Simulation summary

## Zn₂Cu₃Y (Cmmm, #65)
PBEsol results
ΔH_f: -0.28 eV/atom

## CuAgY (I4mm, #107)
PBEsol results
ΔH_f: -0.22 eV/atom

## SnPtSe4 (P2/m)
LDA results
ΔH_f: -0.19 eV/atom

## VW₂Si₂ (P4/mbm, #127)
HSE06 results
remark: doubtful: it includes the strain energy of another functional's geometry
ΔH_f: -0.16 eV/atom

## Al₃AuSr (I4mm, #107)
PBEsol results
ΔH_f: -0.51 eV/atom

## In5GaP5Bi (Pmm2)
r2SCAN results
ΔH_f: -0.28 eV/atom

## Sn₃Zn₇ (C2/m, #12)
r2SCAN results
remark: doubtful: it relaxed to a cell whose proportions differ from the given one's by over 8%
ΔH_f: 0.16 eV/atom

## Pd₂VNb (P4/mmm, #123)
PBEsol results
ΔH_f: -0.27 eV/atom

## SnAuNi₂ (Fm-3m, #225)
r2SCAN results
ΔH_f: -0.07 eV/atom

## NbTaZrSi₆ (P2, #3)
HSE06 results
remark: doubtful: it includes the strain energy of another functional's geometry
ΔH_f: -0.58 eV/atom

## Al8C2S7O (Cm)
MACE-MPA-0+D3(BJ) (machine-learned potential) results
ΔH_f: -0.94 eV/atom

## Y2Cu2Sn2Se5S (P1)
PBEsol results
ΔH_f: -0.99 eV/atom

## Li2Ga2Se3Te (C2)
optB88-vdW results
remark: doubtful: it includes the strain energy of another functional's geometry
ΔH_f: -0.86 eV/atom

## Al₂PSb (Cm, #8)
r2SCAN+D3(BJ) results
ΔH_f: -0.43 eV/atom

## Al₃ZnLa₂ (R-3m, #166)
HSE06 results
ΔH_f: -0.52 eV/atom

## K4SSe (R-3m)
PET-OMAD-S (machine-learned potential) results
ΔH_f: -1.09 eV/atom